First-principles data

Crystal  System  Theory  Remark  O vibrational frequency (lower of two transverse modes, frozen lattice) [cm^-1]  ν⊥(O) (higher of two modes perpendicular to the path, fixed host) [cm^-1]
transition state for diffusion of O into the Si-terminated C49-TiSi2(021) surface  axes a < c < b, the most weakly bound atom of an adsorbed layer of 9.8 O atoms/nm² (8 per cell), with the others left on the surface, between its most stable site up to 2.37 Å deep and that 2.37 to 4.73 Å deep  rev-vdW-DF2  the real surface would probably be partly covered by its own adatoms; the layer reconstructs the surface, and other reconstructions may be lower; a whole plane shifted sideways, so it may depend on the slab's size  358  607